Computed values

Formula  Space group  System  Theory  Remark  Result
antifluorite potassium hexachloroplatinate  -  $\mathrm{Li_{i}}$  r²SCAN+rVV10 with HSE06 band edges  further charges may be stable  donor level (+1/0) above E$_{v}$ 2.14 eV; donor level (+1/0) below E$_{c}$ 0.92 eV
orthorhombic perovskite calcium titanate  -  $\mathrm{Ca_{Ti}}$  r²SCAN with HSE06 band edges  further charges may be stable; By its imaginary polar vibration the perfect crystal would distort at 0 K, and these numbers are for the undistorted form  emission FWHM at 300 K for electron capture in charge state -1 0.73 eV
AgInTeSe  #122  random solid solution  r²SCAN+rVV10  -  mean nearest-neighbour Ag–Te distance 2.77 Å; mean nearest-neighbour Ag–Se distance 2.65 Å; mean nearest-neighbour In–Te distance 2.79 Å; mean nearest-neighbour In–Se distance 2.62 Å
vanadium pentoxide  #9  $\mathrm{C_{O}}$, 4a position with (x, y, z) = (0.39, 0.24, 0.61)  r²SCAN with HSE06 band edges  further charges may be stable  emission linewidth at 300 K for hole capture by the +3 charge state 0.73 eV
CGa$_{2}$Mn$_{6}$(101)  #123  terminated by MnGa over 2 Mn and, on the other side, terminated by Mn$_{2}$C over MnGa  r²SCAN  -  mean E$_{surf}$ 1.89 J m⁻²; directionally averaged mean tensile surface stress f 0.9 N/m
Ta2Ru  I4/mmm  -  r²SCAN  -  site-projected magnetic moment of Ru 0.23 μ_B
h-boron nitride  -  $\mathrm{N_{i}}$, optimal growth conditions for forming the defect  r²SCAN+rVV10 with HSE06 band edges  -  formation energy for E$_{F}$ in the middle of the band gap 5.47 eV
F$_{22}$O$_{2}$SrZr$_{6}$  #186  $\mathrm{Cl_{O}}$, Wyckoff site 2b, x = 1/3, y = 2/3, z = 0.35  r²SCAN with HSE06 band edges  The perfect crystal gains by a distortion that a defect or a carrier set off in another calculation, so it is probably unstable at 0 K, and these numbers are for the undistorted form  number of unpaired electrons (q = +1) 0.00; number of unpaired electrons (q = 0) 1; number of unpaired electrons (q = -1) 0.00
B19 TiPt  Pmma  (001) surface, ending in Pt over Ti  r²SCAN  -  local moment on the titanium atoms nearest the surface 1.04 μ_B
SrSi7N10  Pc  Si on N's site, site 2a at 0.2 0.16 0.33  r²SCAN with HSE06 band edges  further charges may be stable  number of unpaired electrons (q = +3) 0.00; number of unpaired electrons (q = +2) 1; number of unpaired electrons (q = +1) 0.00; number of unpaired electrons (q = 0) 1; number of unpaired electrons (q = -1) 0.00
GeOSc(100)  #129  terminated by GeOSc over GeOSc  r²SCAN  -  electron work function 3.57 eV
C9H11ClCuN6  Pmn21  (100) surface, ending in H over H and N, from the bulk band edges  r²SCAN+rVV10  -  IP 5.19 eV
HfIr$_{3}$Y$_{2}$(110)  #123  terminated by HfIr3Y2 over HfIr3Y2  r²SCAN  -  electron work function 3.75 eV
calcium thiocyanate  #15  $\mathrm{V_{S}}$, assuming phase equilibrium with the bulk decomposition products  r²SCAN with HSE06 band edges  further charges may be stable  formation energy in the 0 charge state with the Fermi level at the valence band maximum 1.49 eV
ordered Ga$_{0.25}$Al$_{0.75}$N  #215  $\mathrm{N_{Al}}$  r²SCAN with HSE06 band edges  -  double donor level (+2/+1) above E$_{v}$ 1.29 eV; double donor level (+2/+1) below E$_{c}$ 3.33 eV; donor level (+1/0) above E$_{v}$ 2.45 eV; donor level (+1/0) below E$_{c}$ 2.18 eV; acceptor level (0/-1) above E$_{v}$ 2.66 eV; acceptor level (0/-1) below E$_{c}$ 1.97 eV
AlCoFe$_{14}$(110)  #65  terminated by 4 Fe over Fe$_{3}$Co  r²SCAN  -  electron work function 3.99 eV